Simulation summary

At the HSE06 level, Zn₄S₂TeSe (space group I4̄, No. 82) (1 + 1 superlattice) shows a calculated E_g of 2.49 eV. According to GLLB-SC, PbMgSeTe (space group P63mc) has a hole conductivity effective mass (directional harmonic mean) of 0.612 m0. At the r²SCAN level, a nanosheet of Ti₂PSe₂ shows a mean density of states in a window of roughly ±0.2 eV centred on E_F of 0.385 states/eV per atom. At the LDA level, MnCo₃Al₄ (space group P4/mmm, No. 123) shows a mean density of states in a window of roughly ±0.4 eV centred on E_F of 0.536 states/eV per atom, a spin polarization ratio near the Fermi energy of -22.31 %, a largest local magnetic moment (spin contribution) of 1.722 Bohr magnetons, a magnetocrystalline anisotropy energy E_MCA (positive favors an easy axis) of 0.045 meV per atom, a uniaxial magnetocrystalline anisotropy constant K_u (positive for easy axis) of 0.643 MJ/m³ and a μ_orb of the most magnetic element of 0.055 Bohr magnetons. At the EAM (force field) level, Pt₂Co₃Cu₃ (space group R3̄m, No. 166) (1 + 1 superlattice) shows a V/N of 11.8 Å^3/atom. According to HSE06, InSe (space group Pnnm) has a photon energy at which the absorption coefficient reaches 10 μm⁻¹ of 2.207 eV, a reflectance R at λ = 589 nm of 35.13 %, a n(589 nm) of 3.897, an absorption index k at 589 nm of 0.222, a n(193 nm) of 1.746 and an absorption index k at 193 nm of 2.075. At the r²SCAN level, Mg₂Zn₂Cd₂S₄TeSe (space group Cm, No. 8) (2 + 2 superlattice) shows a theoretical density of 4.168 g/cm³, a mean nearest-neighbor separation of 2.452 Å, an a-axis lattice constant of 21.33 Å, a lattice constant b of 4.103 Å, a unit cell dimension c of 14.26 Å and a conventional-cell β of 109.3 deg. At the EAM (force field) level, CoNiFeCu (space group Pmm2) (1 + 1 superlattice) shows a Hill shear modulus of 55.04 GPa, a Hill-averaged Young's modulus of 145.9 GPa, a ν_VRH of 0.326, a polycrystalline P-wave velocity of 4.972 km/s, a S-wave velocity of the polycrystalline material of 2.527 km/s and a θ_D from elastic constants of 374.5 K.